## lithium pentaferrite (LiFe5O8) [P4332, cubic]
r2SCAN+U results
electron density of states mass: 1.6 m_e
effective density of conduction states at 300 K: 4.9e+19 per cm³
distance to the next conduction band of its spin: 0.04 eV
distance to the conduction bottom of the other spin: 0.52 eV
hole mass: 2.3 m_e
hole density of states mass: 2.7 m_e

## CaMg2MnSe4 [I4/mmm]
r²SCAN results
electron density of states mass: 0.31 m_e
effective density of conduction states at 300 K: 4.3e+18 per cm³
distance to the next conduction band of its spin: 0.55 eV
hole mass: 1.1 m_e
hole density of states mass: 3.4 m_e
effective density of valence states at 300 K: 1.6e+20 per cm³

## K8Sb2Te [Immm, orthorhombic]
r2SCAN+rVV10 results
electron density of states mass: 0.21 m_e
effective density of conduction states at 300 K: 2.3e+18 per cm³
distance to the next conduction band: 0.90 eV
hole mass: 3.2 m_e
hole density of states mass: 5.3 m_e
effective density of valence states at 300 K: 3.1e+20 per cm³

## Sr2BiI [R-3m, rhombohedral]
r2SCAN+rVV10 results
electron density of states mass: 0.96 m_e
effective density of conduction states at 300 K: 2.4e+19 per cm³
distance to the next conduction band: 1.26 eV
hole mass: 1.3 m_e
hole density of states mass: 2.0 m_e
effective density of valence states at 300 K: 7e+19 per cm³

## Ca2HfS4 [Cmmm, orthorhombic]
r²SCAN results
electron density of states mass: 0.81 m_e
effective density of conduction states at 300 K: 1.8e+19 per cm³
distance to the next conduction band: 0.47 eV
hole mass: 0.70 m_e
hole density of states mass: 0.88 m_e
effective density of valence states at 300 K: 2.1e+19 per cm³

## CaBi2O4 [C2/c, monoclinic]
r²SCAN results
electron density of states mass: 1.1 m_e
effective density of conduction states at 300 K: 3e+19 per cm³
distance to the next conduction band: 0.01 eV
hole mass: 6.8 m_e
hole density of states mass: 5.5 m_e
effective density of valence states at 300 K: 3.3e+20 per cm³

## NaAsTe2 [C2, monoclinic]
r2SCAN+rVV10 results
electron density of states mass: 0.63 m_e
effective density of conduction states at 300 K: 1.3e+19 per cm³
distance to the next conduction band: 0.55 eV
hole mass: 0.54 m_e
hole density of states mass: 1.4 m_e
effective density of valence states at 300 K: 4.1e+19 per cm³

## RbNp2Br7 [Cmmm, orthorhombic]
r2SCAN+rVV10 results
electron density of states mass: 7.0 m_e
effective density of conduction states at 300 K: 4.6e+20 per cm³
distance to the next conduction band of its spin: 0.00 eV
distance to the conduction bottom of the other spin: 0.79 eV
hole mass: 4.8 m_e
hole density of states mass: 3.1 m_e

## Na2YScO4 [P2/m]
r²SCAN results
electron density of states mass: 1.3 m_e
effective density of conduction states at 300 K: 3.7e+19 per cm³
distance to the next conduction band: 0.24 eV
hole mass: 2.5 m_e
hole density of states mass: 4.3 m_e
effective density of valence states at 300 K: 2.2e+20 per cm³

## NdNpO2I2 [P4mm, tetragonal]
r2SCAN+rVV10 results
electron density of states mass: 4.3 m_e
effective density of conduction states at 300 K: 2.2e+20 per cm³
distance to the next conduction band of its spin: 0.10 eV
hole mass: 23 m_e
hole density of states mass: 17 m_e
effective density of valence states at 300 K: 1.8e+21 per cm³

## Rb4AuHCl2 [P2/m, monoclinic]
r2SCAN+rVV10 results
electron density of states mass: 0.70 m_e
effective density of conduction states at 300 K: 1.5e+19 per cm³
distance to the next conduction band: 0.29 eV
hole mass: 11 m_e
hole density of states mass: 10 m_e
effective density of valence states at 300 K: 8e+20 per cm³

## Na3MnF6 [P21/c]
r2SCAN+U results
electron density of states mass: 13 m_e
effective density of conduction states at 300 K: 1.1e+21 per cm³
distance to the next conduction band of its spin: 0.00 eV
distance to the conduction bottom of the other spin: 2.09 eV
hole mass: 47 m_e
hole density of states mass: 19 m_e